transition-state theory on rev-vdW-DF2//r2SCAN+rVV10 predicts that the etch step (*O)3SiH + HCl(g) → (*O)2SiHCl + *OH (HCl breaking the Si-O back bond) on α-cristobalite SiO2 cut along the (101) plane and hydroxylated to 4.9 Q³ Si–OH groups per nm² (1.63 nm² cell) (remark: r2SCAN+rVV10 missed its lab check on barriers) has a base-10 logarithm of the reaction rate in s⁻¹ per unoccupied site, starting from the gaseous reactant at 1 Torr and 25 °C of -15.9, a base-10 logarithm of the reaction rate in s⁻¹ per unoccupied site, starting from the gaseous reactant at 1 Torr and 250 °C of -8.1, a base-10 logarithm of the reaction rate in s⁻¹ per unoccupied site, starting from the gaseous reactant at 1 Torr and 600 °C of -3.8, a decadic logarithm of the barrier-crossing rate constant in s⁻¹ from the adsorbed state at 25 °C of -13.4, a decadic logarithm of the barrier-crossing rate constant in s⁻¹ from the adsorbed state at 250 °C of -2.5 and a decadic logarithm of the barrier-crossing rate constant in s⁻¹ from the adsorbed state at 600 °C of 3.3.
transition-state theory on rev-vdW-DF2//r2SCAN+rVV10 gives the etch step Cl2(g) → Cl (on a further Si) + Cl (on a further Si), with the surface's Si-Si parted (the first reaction of Cl2 near the Si-Si back bond of (*Si)SiF3; once the site has reacted with 2 F2) on silicon (100) surface in the 2×1 reconstruction with one fluorine atom at each end of every dimer (1.18 nm² cell) (remark: r2SCAN+rVV10 missed its lab check on barriers; a lower path may exist; another bond may react more easily) a base-10 logarithm of the reaction rate in s⁻¹ per unoccupied site, starting from the gaseous reactant at 1 Torr and 25 °C of -1.4, a base-10 logarithm of the reaction rate in s⁻¹ per unoccupied site, starting from the gaseous reactant at 1 Torr and 250 °C of 0.2, a base-10 logarithm of the reaction rate in s⁻¹ per unoccupied site, starting from the gaseous reactant at 1 Torr and 600 °C of 1.2, a decadic logarithm of the barrier-crossing rate constant in s⁻¹ from the adsorbed state at 25 °C of 5.1 and a decadic logarithm of the barrier-crossing rate constant in s⁻¹ from the adsorbed state at 250 °C of 7.9.